hydrogen-passivated silicon (110) surface outside the reaction site, reaction Si2H6(g) → Si2H5* + H* (dissociative adsorption) at two bonded surface atoms (bare Si and bare Si), 1.25 nm² surface cell / transition-state theory on r2SCAN+rVV10 (remark: this method missed its lab check on barriers) / log10 of the rate constant in s⁻¹ from the adsorbed state at 800 °C 10.8 / log10 of the rate constant in s⁻¹ from the adsorbed state at 1000 °C 11.1
Si(001)-(2×1) with no spectator adsorbates around the reaction site, reaction Cl* + H* → HCl(g) (recombinative desorption) at the two atoms of one dimer (Ge-Cl and Ge-H), 2.36 nm² surface cell / transition-state theory on r2SCAN+rVV10 (remark: this method missed its lab check on barriers; the products lie above the transition state) / log10 of the rate coefficient for crossing the barrier, in s⁻¹, at 400 °C 1.1 / log10 of the rate coefficient for crossing the barrier, in s⁻¹, at 600 °C 3.9 / log10 of the rate coefficient for crossing the barrier, in s⁻¹, at 800 °C 5.6 / log10 of the rate coefficient for crossing the barrier, in s⁻¹, at 1000 °C 6.8
silanol-terminated SiO2(101) in the α-cristobalite structure, αOH = 4.9 OH/nm² (single silanols only), reaction O-Hf(OMe)3* + H2O + H2O → O-Hf(OH)(OMe)2* + MeOH + H2O (co-reactant's ligand exchange; following O-H* + Hf(OMe)4 → O-Hf(OMe)3* + MeOH; the grafted Hf is bonded to one O and one OH of the surface), 1.63 nm² surface cell / transition-state theory on rev-vdW-DF2//r2SCAN+rVV10 (remark: r2SCAN+rVV10 missed its lab check on barriers; a lower path may exist; the products lie above the transition state) / log10 of the rate constant in s⁻¹ from the adsorbed state at 100 °C 8.3 / log10 of the rate constant in s⁻¹ from the adsorbed state at 200 °C 9.3 / log10 of the rate constant in s⁻¹ from the adsorbed state at 300 °C 9.9 / log10 of the rate constant in s⁻¹ from the adsorbed state at 400 °C 10.4